Calculated properties

monoclinic Al3Cu7 [C2/m, No. 12]
functional: r²SCAN
stiffness matrix element C46: 12.0 GPa

tetragonal Rh2Mg2Ge [P4/mbm, No. 127]
functional: r²SCAN
stiffness matrix element C11: 203 GPa
stiffness matrix element C12: 159 GPa
stiffness matrix element C13: 66.9 GPa
stiffness matrix element C33: 151 GPa
stiffness matrix element C44: 44.5 GPa
stiffness matrix element C66: 79.7 GPa

orthorhombic ErCo(CN)6·4H2O [Cmcm, No. 63]
functional: r2SCAN+rVV10
stiffness matrix element C11: 71.3 GPa
stiffness matrix element C12: 29.5 GPa
stiffness matrix element C13: 42.8 GPa
stiffness matrix element C22: 54.9 GPa
stiffness matrix element C23: 37.3 GPa
stiffness matrix element C33: 70.0 GPa

orthorhombic strontium orthogermanate (Sr2GeO4) [Pna21, No. 33]
functional: r²SCAN
stiffness matrix element C11: 164 GPa
stiffness matrix element C12: 43.2 GPa
stiffness matrix element C13: 47.9 GPa
stiffness matrix element C22: 140 GPa
stiffness matrix element C23: 61.1 GPa
stiffness matrix element C33: 153 GPa

monoclinic Na2Cs2B10O17 [C2/c, No. 15]
functional: r²SCAN
stiffness matrix element C11: 68.8 GPa
stiffness matrix element C12: 6.0 GPa
stiffness matrix element C13: 29.7 GPa
stiffness matrix element C22: 128 GPa
stiffness matrix element C23: 17.8 GPa
stiffness matrix element C33: 86.0 GPa

C12H10Cd2N16 [P-1]
functional: r2SCAN+rVV10
stiffness matrix element C45: 1.5 GPa
stiffness matrix element C46: -0.1 GPa
stiffness matrix element C56: -0.5 GPa

cubic NiFeMo3N [P213, No. 198]
functional: r²SCAN
stiffness matrix element C11: 387 GPa
stiffness matrix element C12: 211 GPa
stiffness matrix element C44: 142 GPa

monoclinic Mn2Sr2Si2C [C2/m, No. 12]
functional: r²SCAN
stiffness matrix element C11: 153 GPa
stiffness matrix element C12: 20.1 GPa
stiffness matrix element C13: 29.7 GPa
stiffness matrix element C22: 136 GPa
stiffness matrix element C23: 36.2 GPa
stiffness matrix element C33: 121 GPa

triclinic PbMoO6Se [P-1, No. 2]
functional: r²SCAN
stiffness matrix element C11: 74.6 GPa
stiffness matrix element C12: 50.2 GPa
stiffness matrix element C13: 22.4 GPa
stiffness matrix element C22: 158 GPa
stiffness matrix element C23: 35.2 GPa
stiffness matrix element C33: 55.8 GPa

monoclinic barium metasilicate (BaSiO3) [C2/c, No. 15]
functional: r²SCAN
stiffness matrix element C44: 41.6 GPa
stiffness matrix element C55: 43.0 GPa
stiffness matrix element C66: 27.2 GPa
stiffness matrix element C15: -2.8 GPa
stiffness matrix element C25: 2.6 GPa
stiffness matrix element C35: -4.0 GPa

Na2PtF6 [P321]
functional: r²SCAN
stiffness matrix element C11: 54.1 GPa
stiffness matrix element C12: 28.2 GPa
stiffness matrix element C13: 29.2 GPa
stiffness matrix element C33: 35.7 GPa
stiffness matrix element C44: 16.6 GPa
stiffness matrix element C14: -0.3 GPa

tetragonal RhWNb6 [I4/mmm, No. 139]
functional: r²SCAN
stiffness matrix element C11: 302 GPa
stiffness matrix element C12: 179 GPa
stiffness matrix element C13: 144 GPa
stiffness matrix element C33: 320 GPa
stiffness matrix element C44: 70.6 GPa
stiffness matrix element C66: 85.4 GPa

tetragonal ordered Mg0.8Zn0.2Ag [P4/mmm, No. 123]
functional: r²SCAN
stiffness matrix element C11: 93.3 GPa
stiffness matrix element C12: 67.8 GPa
stiffness matrix element C13: 67.9 GPa
stiffness matrix element C33: 91.4 GPa
stiffness matrix element C44: 56.0 GPa
stiffness matrix element C66: 56.8 GPa

orthorhombic La2SiO4Se [Pbcm, No. 57]
functional: r²SCAN
stiffness matrix element C44: 50.0 GPa
stiffness matrix element C55: 43.1 GPa
stiffness matrix element C66: 42.4 GPa

YP5 [P21/m]
functional: r²SCAN
stiffness matrix element C44: 40.7 GPa
stiffness matrix element C55: 43.9 GPa
stiffness matrix element C66: 44.0 GPa
stiffness matrix element C15: -16.1 GPa
stiffness matrix element C25: 0.6 GPa
stiffness matrix element C35: -13.3 GPa

orthorhombic GaPdLu [Pnma, No. 62]
functional: r²SCAN
stiffness matrix element C11: 135 GPa
stiffness matrix element C12: 75.8 GPa
stiffness matrix element C13: 91.9 GPa
stiffness matrix element C22: 193 GPa
stiffness matrix element C23: 97.6 GPa
stiffness matrix element C33: 170 GPa